amorphous In-Ga-Zn oxide (In:Ga:Zn = 1:2:1), O atom (neighbours Ga at 1.92 Å (which has 4 O), Ga at 1.94 Å (4 O), In at 2.34 Å (5 O), In at 2.39 Å (6 O); 3.1 Å from the defect) at an O vacancy (charge +1; the missing O was bonded to 1 In, 1 Ga and 1 Zn; nearest metals Ga at 2.0 Å, Zn at 2.0 Å, In at 2.9 Å, Ga at 3.1 Å and Ga at 3.2 Å)
functional: LAK on r²SCAN geometries
remark: a learned potential made the glass; this form is never the stable one in HSE06
integrated s spin density within the atom's PAW sphere: 0.003 electrons
on-site p spin magnetisation within the PAW radius: 0.044 electrons

amorphous In-Zn mixed oxide with a molar In-to-Zn ratio of 1:5, O atom (neighbours Zn at 1.89 Å (which has 4 O), Zn at 1.93 Å (4 O), In at 2.09 Å (5 O); 3.3 Å from the defect) at an O vacancy (charge +1; the missing O was bonded to 3 In; nearest metals In at 2.0 Å, In at 2.0 Å, In at 2.2 Å, Zn at 3.2 Å and Zn at 3.2 Å)
functional: LAK on r²SCAN geometries
remark: a learned potential made the glass; it may ionize in a larger cell; this form is never the stable one in HSE06
integrated s spin density within the atom's PAW sphere: 0.004 electrons
on-site p spin magnetisation within the PAW radius: 0.058 electrons

amorphous In-Zn mixed oxide with a molar In-to-Zn ratio of 1:1, O atom (neighbours Zn at 2.02 Å (which has 4 O), Zn at 2.02 Å (4 O), Zn at 2.06 Å (4 O), In at 2.14 Å (4 O); 2.36 Å from the defect) at an O vacancy (charge +1; the missing O was bonded to 2 In and 2 Zn; nearest metals Zn at 1.9 Å, In at 2.0 Å, In at 2.1 Å, Zn at 2.3 Å and Zn at 3.1 Å)
functional: DFT (r2SCAN)
remark: a learned potential made the glass; it may ionize in a larger cell; this form is never the stable one in HSE06
integrated s spin density within the atom's PAW sphere: 0.006 electrons
on-site p spin magnetisation within the PAW radius: 0.042 electrons

InGaZnO4 with an amorphous structure, In atom (neighbours O at 2.05, 2.07, 2.10, 2.28 and 2.48 Å; nearest metal Zn at 3.26 Å; 3.89 Å from the defect) at an O vacancy (charge +1; the missing O was bonded to 1 Ga and 3 Zn; nearest metals Zn at 1.8 Å, Zn at 1.9 Å, Zn at 2.6 Å, Ga at 3.0 Å and In at 3.4 Å)
functional: DFT (r2SCAN)
remark: a learned potential made the glass; this form is never the stable one in HSE06
integrated s spin density within the atom's PAW sphere: 0.002 electrons
on-site p spin magnetisation within the PAW radius: -0.001 electrons
l = 2 spin population in the atom's PAW augmentation sphere: 0.000 electrons